Y2Ga2Si2N [I4/mmm]; DFT-r2SCAN; formation energy: -0.49 eV/atom
RhNi2Pt2 [C2/m]; PBEsol+DMFT; calculated band gap: 0.00 eV
Fe4C2AsSe [P-6m2]; PBEsol+SOC; density of states within about 0.2 eV of the Fermi level: 1.005 states/eV per atom; largest spin moment on one atom: 1.477 μB; largest orbital moment on one atom, in size: 0.043 μB
TaMnAl2 [P4/mmm]; HSEsol (remark: doubtful: it relaxed to a cell whose proportions differ from the given one's by over 8%); elastic constant C13: 66.31 GPa; elastic constant C33: 187.2 GPa; elastic constant C44: 114.1 GPa; largest spin moment on one atom: 3.660 μB; Poisson's ratio (Hill average): 0.234; longitudinal speed of sound in a polycrystal: 5.305 km/s
Ba3MgTa2S9 [P-3m1]; DFT-PBEsol (remark: doubtful: the gap is so narrow that the bands may be inverted); hole mass (harmonic mean over directions): 0.538 m_e
Pb5SnS3Te3 [P3m1], +2.4% strain along the [0001] axis, no transverse cell relaxation; DFT-r2SCAN; electron effective mass: 0.20 m_e
Rb2LaYO4 [P2/m], with the lattice vectors of K2LaYO4; DFT-HSE06; calculated band gap: 4.54 eV
TiVO4 [I-4m2], +1.5% biaxial strain in the (001) plane; DFT-r2SCAN; density of states within about 0.2 eV of the Fermi level: 0.530 states/eV per atom; spin polarisation near the Fermi level: 99.96 %; largest spin moment on one atom: 1.046 μB; energy relative to the unstrained cell: 4.738 meV/atom; mean in-plane stress, positive in tension: 4.846 GPa